First-principles data

Compound & Symmetry & Theory & Electron-phonon coupling constant λ & Mean free path of electrons at room temperature [nm] \\
\hline
cubic WNb & Fd-3m, #227 & DFT (PBEsol) & 0.269 & 15.29 \\